DFT results

When the initial uptake of tricarbonyl(cycloheptatriene)molybdenum with no inhibitor on bare TiN(100) versus amorphous Al2O3 with 7.2 OH per nm² (precursor at 10 Pa) is calculated with transition-state theory on r2SCAN+rVV10 (no better than guessing on published processes) (remark: this method missed its lab check on sticking probabilities; first steps on ideal surfaces, not a film's selectivity; one patch of a glass that a learned potential made; the slab has a lower form; this approach missed its lab check on selectivity; uptake on TiN(100) may be too high), the lg of the uptake rate on TiN(100) relative to that on Al2O3, at 150 °C is 9.6, the lg of the uptake rate on TiN(100) relative to that on Al2O3, at 250 °C is 8.9 and the lg of the uptake rate on TiN(100) relative to that on Al2O3, at 350 °C is 8.4.